Calculated properties

| compound | space group | system | method | remark | electron effective mass [electron masses] |
|---|---|---|---|---|---|
| BaNiF6 | R-3m | +3% biaxial strain in the (0001) plane | DFT (r2SCAN) | doubtful | 2.33 |
| C8H6N2S6 | P21/c, no. 14 | at p = 1.5 GPa | optB88-vdW | - | 0.51 |
| Cd2TeSO8 | P-4m2 | at 0.5 GPa | DFT (PBEsol) | doubtful: the cell may not be fully relaxed | 0.48 |
| Ga4AlAs5 | I-4 | +0.5% biaxial strain in the (001) plane | SCAN | - | 0.06 |
| PbHg2S3 | P3m1, no. 156 | in the PbCd2S3 lattice | GLLB-SC | - | 0.19 |
| C20H16Br2 | P-1, no. 2 | - | rVV10 | doubtful | 1.54 |
| ZnHgS2 | P21/m | - | GLLB-SC | - | 0.21 |
| C4H12F4O2Se2Sn2 | P-1 | - | r²SCAN+D3(BJ) | doubtful | 1.59 |
| InGaS3 | Cmc21, no. 36 | +1% uniaxial deformation along [001], cell otherwise fixed | rev-vdW-DF2 | - | 0.18 |
| Ag6AsPS8 | Pm, no. 6 | - | DFT (PBEsol) | - | 0.16 |
| carbon disulphide | Cmce, no. 64 | at p = 1 GPa | MS1 | doubtful | 1.05 |
| CsNaMnCl4Br2 | I-4m2, no. 119 | - | DFT (r2SCAN) | - | 0.75 |
| strontium trisulfide | Aea2, no. 41 | ε_biax = -1.2% in the (001) plane | vdW-DF3-opt1 | - | 0.71 |
| W2MoSe6 | P-6m2, no. 187 | ε_biax = +0.75% in the (0001) plane | SCAN | doubtful | 0.72 |
| Li2SrGeSe4 | I-42m, no. 121 | - | DFT (r2SCAN) | - | 0.39 |
| C14H12O8S4 | P-1, no. 2 | uniaxial [100] strain of +3.6% | r²SCAN+D3(BJ) | doubtful: the result may have an error that comes from the set-up or the analysis | 3.69 |
| C3H6N8 | P-1, no. 2 | - | rVV10 | doubtful | 4.26 |
| AgInP2SeS5 | P1, no. 1 | - | HSE06+D3 | - | 0.33 |
| C4H5N3O5 | P-1 | -2.4% biaxial strain in the (001) plane | SOGGA | doubtful | 4.98 |
| Cs2PbZn2S4 | C2/m, no. 12 | - | SCAN | - | 0.50 |
| MgZn6S6Se | R3m, no. 160 | - | EV93 | - | 0.22 |
| rhombohedral LAO | R-3c, no. 167 | - | LAK | - | 0.71 |
| K3TaSe4 | I-42m, no. 121 | - | DFT (r2SCAN) | - | 1.12 |
| La2GeBr2 | P-3m1, no. 164 | - | LDA+SOC | doubtful: the gap is so narrow that the bands may be inverted | 0.26 |
| C12H12S4 | P21/c, no. 14 | at p = 2 GPa | rVV10 | doubtful: the cell isn't fully relaxed | 9.27 |
| K2SnAs2 | Ibam, no. 72 | uniaxial [010] strain of -0.8% | DFT (r2SCAN) | doubtful | 0.19 |
| C18H12N4 | P-1, no. 2 | - | rVV10 | doubtful | 1.36 |
| Cu2SiSe3 | Cc | +0.75% biaxial strain in the (010) plane | DFT (PBEsol) | doubtful: the gap is so narrow that the bands may be inverted | 0.06 |
| Ba2TlNbO6 | R-3 | - | DFT (PBEsol) | - | 0.37 |
| chalcopyrite lithium gallium telluride | I-42d, no. 122 | - | DFT-LDA | - | 0.47 |
| C15H10O2 | P-1, no. 2 | at p = 3 GPa | r²SCAN+D3(BJ) | doubtful | 1.47 |
| Ge3Cl2Br4 | P-3m1, no. 164 | - | rev-vdW-DF2 | - | 0.42 |